Calculated properties

Ba2CaFeO6 (Fm-3m, No. 225), (110)-oriented surface, 8.7 Å thick layer by PBEsol -> average nearest-neighbor distance ⟨dNN⟩ 2.052 Å, slab thickness between the outermost nuclei 8.107 Å, shortest nearest-neighbor distance 1.744 Å
Cu2Se2Sr (P-3m1, No. 164), (10-11)-oriented surface, 9.5 Å thick layer by HSE06 -> average nearest-neighbor distance ⟨dNN⟩ 2.573 Å, slab thickness between the outermost nuclei 7.037 Å, shortest nearest-neighbor distance 2.399 Å
MoSi2, slab cut parallel to the (101) plane, thickness of about 12 Å, with substitution of the outermost Si by Al by PBEsol -> average nearest-neighbor distance ⟨dNN⟩ 2.560 Å, thickness between the outermost atoms 10.87 Å, distance from a substituent to the closest unsubstituted atom of the slab 2.609 Å
Al3AuRh2Zr3 (P-62m, No. 189), (10-10)-oriented surface, 6.3 Å thick layer by r2SCAN -> average nearest-neighbor distance ⟨dNN⟩ 2.641 Å, slab thickness between the outermost nuclei 4.761 Å, shortest nearest-neighbor distance 2.566 Å
AuTi, slab cut parallel to the (100) plane, thickness of about 14 Å, with substitution of the outermost Au by Pt by PBEsol -> average nearest-neighbor distance ⟨dNN⟩ 2.715 Å, thickness between the outermost atoms 11.53 Å, distance from a substituent to the closest unsubstituted atom of the slab 2.581 Å
WReSSe3 (Pmn21), sheet, 1 layer by r2SCAN+D3(BJ) -> average nearest-neighbor distance ⟨dNN⟩ 2.463 Å, thickness between the outermost atoms 3.535 Å, cell parameter a 3.220 Å, unit-cell parameter b 5.664 Å
AuBr4Rb (P2_1/c, No. 14), (001)-oriented surface, 13.1 Å thick layer by HSE06 -> average nearest-neighbor distance ⟨dNN⟩ 2.639 Å, slab thickness between the outermost nuclei 12.21 Å, shortest nearest-neighbor distance 2.434 Å
F6SnZn (R-3, No. 148), (10-10)-oriented surface, 6.0 Å thick layer by PBEsol -> average nearest-neighbor distance ⟨dNN⟩ 1.919 Å, slab thickness between the outermost nuclei 6.567 Å, shortest nearest-neighbor distance 1.758 Å
Mo2N3Ti2 (I4/mmm, No. 139), (100)-oriented surface, 4.2 Å thick layer by r2SCAN -> average nearest-neighbor distance ⟨dNN⟩ 2.068 Å, slab thickness between the outermost nuclei 2.415 Å, shortest nearest-neighbor distance 2.046 Å
In2MnNiO6 (P21/c), (010) surface, 8.0 Å film by HSE06 -> average nearest-neighbor distance ⟨dNN⟩ 1.929 Å, slab thickness between the outermost nuclei 7.244 Å, shortest nearest-neighbor distance 1.774 Å
Au4Fe (I4/mmm, No. 139), (101)-oriented surface, 8.4 Å thick layer by r2SCAN -> average nearest-neighbor distance ⟨dNN⟩ 2.703 Å, slab thickness between the outermost nuclei 7.854 Å, shortest nearest-neighbor distance 2.564 Å
Mn3Si (Pmmn, No. 59), (100)-oriented surface, 4.1 Å thick layer by PBEsol (remark: doubtful) -> average nearest-neighbor distance ⟨dNN⟩ 2.385 Å, slab thickness between the outermost nuclei 2.385 Å, shortest nearest-neighbor distance 2.363 Å
Mg2MnSe3 (Imm2), (100) surface, 4.2 Å film by HSE06 (remark: not the ground state) -> average nearest-neighbor distance ⟨dNN⟩ 2.486 Å, slab thickness between the outermost nuclei 2.513 Å, shortest nearest-neighbor distance 2.481 Å
BiGa2Ge (I-42d, No. 122), (110)-oriented surface, 10.6 Å thick layer by r2SCAN -> average nearest-neighbor distance ⟨dNN⟩ 2.502 Å, slab thickness between the outermost nuclei 9.405 Å, shortest nearest-neighbor distance 2.412 Å
AgAlHfPd (F-43m, No. 216), (110)-oriented surface, 6.8 Å thick layer by r2SCAN -> average nearest-neighbor distance ⟨dNN⟩ 2.650 Å, slab thickness between the outermost nuclei 5.345 Å, shortest nearest-neighbor distance 2.578 Å
Al2Co2Ni3 (C2/m, No. 12), (100)-oriented surface, 3.7 Å thick layer by PBEsol -> average nearest-neighbor distance ⟨dNN⟩ 2.345 Å, slab thickness between the outermost nuclei 2.890 Å, shortest nearest-neighbor distance 2.240 Å
AgCuW (I4mm, No. 107), (110)-oriented surface, 13.5 Å thick layer by r2SCAN -> average nearest-neighbor distance ⟨dNN⟩ 2.613 Å, slab thickness between the outermost nuclei 11.85 Å, shortest nearest-neighbor distance 2.523 Å
AgAs2AuCa2, slab cut parallel to the (11-20) plane, thickness of about 9 Å, with substitution of the outermost Ag by Hg by PBEsol -> average nearest-neighbor distance ⟨dNN⟩ 2.679 Å, thickness between the outermost atoms 7.686 Å, distance from a substituent to the closest unsubstituted atom of the slab 2.754 Å
AuIrSn4 (P4/mmm, No. 123), (101)-oriented surface, 3.8 Å thick layer by r2SCAN -> average nearest-neighbor distance ⟨dNN⟩ 2.706 Å, slab thickness between the outermost nuclei 2.055 Å, shortest nearest-neighbor distance 2.636 Å
AuIn2NiPd (P3m1, No. 156), (11-20)-oriented surface, 4.4 Å thick layer by r2SCAN -> average nearest-neighbor distance ⟨dNN⟩ 2.623 Å, slab thickness between the outermost nuclei 2.734 Å, shortest nearest-neighbor distance 2.522 Å
IrMn3 (Pm-3m, No. 221), (111)-oriented surface, 8.2 Å thick layer by PBEsol (remark: doubtful) -> average nearest-neighbor distance ⟨dNN⟩ 2.379 Å, slab thickness between the outermost nuclei 6.162 Å, shortest nearest-neighbor distance 2.346 Å
Gadox (Gd2O2S), (10-11)-oriented surface, 11.8 Å thick layer by PBEsol -> average nearest-neighbor distance ⟨dNN⟩ 2.314 Å, slab thickness between the outermost nuclei 10.62 Å, shortest nearest-neighbor distance 2.100 Å
L12 AlNi3, (311)-oriented surface, 6.4 Å thick layer by PBEsol -> average nearest-neighbor distance ⟨dNN⟩ 2.398 Å, slab thickness between the outermost nuclei 5.109 Å, shortest nearest-neighbor distance 2.380 Å
Au5In (P2/m, No. 10), (110)-oriented surface, 8.5 Å thick layer by r2SCAN (remark: doubtful: the cells may differ in a second way, such as a distortion that only some of them made, so their differences needn't come from the stated change) -> average nearest-neighbor distance ⟨dNN⟩ 2.725 Å, slab thickness between the outermost nuclei 7.133 Å, shortest nearest-neighbor distance 2.708 Å